Computed values

| crystal | symmetry | case | expt. | method | remark | result |
|---|---|---|---|---|---|---|
| triclinic C$_6$H$_6$Cl$_6$FeO$_9$Ru$_2$ | P$\bar{1}$, triclinic | at 1 GPa | - | optB88-vdW | - | magnetic moment per atom 0.13 μB per atom |
| monoclinic CrTe$_3$ | P2$_1$/m, monoclinic | - | CrTe3 (P21/c): band gap 0.9 eV (monolayer, film, approximate, MBE-grown) | PBEsol+DMFT | - | theoretical VBM–CBM gap 0.00 eV |
| rhombohedral Cs$_3$TeO$_3$F$_3$ | R3, rhombohedral | - | - | r2SCAN0 | - | theoretical VBM–CBM gap 5.86 eV |
| trigonal Zr$_3$Se$_2$Te$_4$ | P$\bar{3}$m1, trigonal | -1.5% biaxial strain in the (0001) plane | - | r2SCAN+rVV10 | - | mean atomic volume 28.4 A^3/atom |
| hexagonal Ti$_3$Co$_2$Au$_3$ | P$\bar{6}$2m, hexagonal | at 8 GPa | - | PET-OMAD-S (machine-learned potential) | - | mean atomic volume 13.9 A^3/atom |
| LaScPd2InGa | P21/m | - | - | DFT-r2SCAN | - | near-Fermi-level density of states (DOS, window half-width ≈ 0.4 eV) 0.576 states/eV per atom; total energy with respect to the P2/m-ordered phase -11.24 meV per atom |
| trigonal Ta$_3$CrAl$_2$C$_2$ | P3m1, trigonal | +3% biaxial strain in the (0001) plane, other dimensions held | - | DFT-PBEsol | - | theoretical VBM–CBM gap 0.00 eV |
| hexagonal VRuGa | P6$_3$/mmc, hexagonal | - | - | DFT-HSE06 | - | second-order elastic constant C$_{33}$ 463.1 GPa; second-order elastic constant C$_{44}$ 17.03 GPa; Hill-averaged Poisson ratio 0.387 |
| trigonal Sr$_6$SbP$_5$ | P31m, trigonal | - | - | BLYP | - | mean atomic volume 32.0 A^3/atom |
| Hf2MnIr2NiAl2 | P-4m2 | - | - | PET-OMat-S (machine-learned potential) | - | K$_0$ 183 GPa |
| tetragonal MgAg$_2$SnS$_4$ | I$\bar{4}$2m, tetragonal | - | - | PET-OMAD-S (machine-learned potential) | - | K$_0$ 57 GPa |
| B2 MnPd | Pm$\bar{3}$m, cubic | +2.4% biaxial strain in the (001) plane, other dimensions held | unstrained MnPd (P4/mmm): band gap 0 eV (metallic, no gap) | DFT-HSE06 | not the ground state | theoretical VBM–CBM gap 0.00 eV |